Calculated properties

DFT-LDA gives Ruddlesden-Popper-type Sr₄Hf₃O₁₀ (monodomain P21/c phase under (001) epitaxial strain of -2%, referred to ideal Ruddlesden-Popper axes a ≤ b, fixed-strain response at 0 K) (remark: not checked against measurements; the Ruddlesden-Popper cell can't hold tilts that may lower it) a large-signal out-of-plane permittivity over ±1 MV/cm of 18.7, a through-thickness polarization induced by a 1 MV/cm field of 1.57 μC/cm2 and an out-of-plane energy storage density at 1 MV/cm of 0.78 J/cm³.

DFT-LDA gives a (111)-stacked superlattice of MgO and BeO, both in the sodium chloride structure (stress-free P21/m phase, 4/2 cation-plane repeat, pseudocubic a ≤ b ≤ c, monodomain, clamped (constant strain) at 0 K) (remark: not checked against measurements; r2SCAN+rVV10 misses the rise in permittivity seen in real (Be,Mg)O films) an out-of-plane ε_r between E = ±1 MV/cm of 7.90, a P(1 MV/cm) − P(0) normal to the layers of 0.61 μC/cm2 and a stored energy density at an out-of-plane field of 1 MV/cm of 0.31 J/cm³.

GGA-PBEsol predicts that perovskite BaZrO3 with 2 interstitial H and 1 Ba vacancy in 8 formula units (lowest arrangement found, stress-free, space group Pmm2, pseudocubic axes a ≤ b ≤ c, single domain at 0 K and fixed strain) (remark: not checked against measurements) has an a-axis relative permittivity between −1 and +1 MV/cm of 46.1, an induced polarization P_ind (1 MV/cm, E ∥ a) of 3.99 μC/cm2 and an energy stored per unit volume at 1 MV/cm in the a direction of 2.00 J/cm³.

r2SCAN+rVV10 with PBEsol's Born charges and ε∞ gives defective BaZrO₃ in the perovskite structure with 1 O vacancy and 1 Zr-site Mg per 8 f.u. (most stable ordering found, relaxed to zero stress, space group P4mm, pc axes ordered a ≤ b ≤ c, single domain at 0 K, clamped lattice) (remark: not checked against measurements; functionals disagree on whether it's polar; its symmetry isn't settled) a c-axis large-signal dielectric constant κ for a ±1 MV/cm field swing of 42.9, an electric polarisation induced by a 1 MV/cm field in the less polarisable sense of the c axis of 3.70 μC/cm2, an energy-storage density W at E = 1 MV/cm (E ∥ c, stiffer polarity) of 1.85 J/cm³, an induced polarization at 1 MV/cm in the softer direction along the c axis of 3.72 μC/cm2 and a volumetric energy density stored on charging to 1 MV/cm along c with the softer bias polarity of 1.85 J/cm³.

r2SCAN+rVV10 with PBEsol's Born charges and ε∞ gives Zn-doped CaTiO₃ perovskite (1 Zn replacing Ca per 8 f.u.) (at zero stress, Pm phase, pseudocubic a ≤ b ≤ c, monodomain, 0 K, strain held fixed) (remark: this method missed its lab check; the perovskite cell's tilts and polarity may come from its cation order; the cell is polar, so this may be a frozen ferroelectric's response; r2SCAN+rVV10 overestimates undoped CaTiO3's permittivity) an a-axis relative permittivity between −1 and +1 MV/cm of 118, an electric-field-induced polarisation at 1 MV/cm along the stiffer of the ±a directions of 7.74 μC/cm2, an energy storage density at 1 MV/cm along the a axis, in the stiffer sense of 3.54 J/cm³, a field-induced polarization along a at 1 MV/cm (softer sense) of 12.95 μC/cm2 and an ESD at 1 MV/cm along a (softer bias polarity) of 6.77 J/cm³.

DFT-LDA predicts that TiO₂:Sc,Li (rutile, 1 Sc_Ti + 1 Li_i in 16 f.u.) (most stable of the configurations considered, sp. gr. P1, a ≤ b (ideal rutile axes), single domain at 0 K, cell fixed at its stress-free shape and volume) (remark: the same calculation in r2SCAN+rVV10 missed its lab check; the rutile cell can't hold a distortion that may lower it; undoped rutile TiO2 comes out much too soft) has a c-axis large-signal dielectric constant κ for a ±1 MV/cm field swing of 181, an electric polarisation induced by a 1 MV/cm field in the less polarisable sense of the c axis of 15.10 μC/cm2, an energy-storage density W at E = 1 MV/cm (E ∥ c, stiffer polarity) of 7.23 J/cm³, an induced polarization at 1 MV/cm in the softer direction along the c axis of 16.71 μC/cm2 and a volumetric energy density stored on charging to 1 MV/cm along c with the softer bias polarity of 8.25 J/cm³.

GGA-PBEsol predicts that perovskite CaTiO₃ with 1 Zn and 2 Nb both substituting for Ti per 8 formula units (lowest-energy configuration found, zero stress, space group P1, pseudocubic axes a ≤ b ≤ c, single-domain response at 0 K and constant strain) (remark: the same calculation in r2SCAN+rVV10 missed its lab check; the cell is polar, so this may be a frozen ferroelectric's response; r2SCAN+rVV10 overestimates undoped CaTiO3's permittivity) has a differential permittivity along b averaged over fields from −1 to +1 MV/cm of 157, an induced polarization along b at 1 MV/cm (stiffer sense) of 12.26 μC/cm2, an ESD at 1 MV/cm along b (stiffer bias polarity) of 4.66 J/cm³, an induced polarisation along the b axis at 1 MV/cm (softer polarity) of 15.36 μC/cm2 and a charged energy density for a b-axis field of 1 MV/cm with the dielectrically softer polarity of 4.33 J/cm³.

GGA-PBEsol predicts that perovskite BaTiO3 with 1 Nb for Ti and 1 N for O in 8 formula units (lowest arrangement found, stress-free, space group Cm, pseudocubic axes a ≤ b ≤ c, single domain at 0 K and fixed strain) (remark: the same calculation in r2SCAN+rVV10 missed its lab check; seems to include a switch that may be irreversible; the cell is polar, so this may be a frozen ferroelectric's response) has a differential permittivity along b averaged over fields from −1 to +1 MV/cm of 237, an induced polarization along b at 1 MV/cm (stiffer sense) of 4.91 μC/cm2, an ESD at 1 MV/cm along b (stiffer bias polarity) of 2.30 J/cm³, an induced polarisation along the b axis at 1 MV/cm (softer polarity) of 36.81 μC/cm2 and a charged energy density for a b-axis field of 1 MV/cm with the dielectrically softer polarity of 4.77 J/cm³.

DFT-LDA gives rs-SrO (16-f.u. supercell, 1 Sr replaced with Be) (fully relaxed, space group R3m, pseudocubic a ≤ b ≤ c, single-domain response at constant strain, 0 K) (remark: not checked against measurements) a c-axis large-signal dielectric constant κ for a ±1 MV/cm field swing of 16.5, an electric polarisation induced by a 1 MV/cm field in the less polarisable sense of the c axis of 1.37 μC/cm2, an energy-storage density W at E = 1 MV/cm (E ∥ c, stiffer polarity) of 0.68 J/cm³, an induced polarization at 1 MV/cm in the softer direction along the c axis of 1.37 μC/cm2 and a volumetric energy density stored on charging to 1 MV/cm along c with the softer bias polarity of 0.69 J/cm³.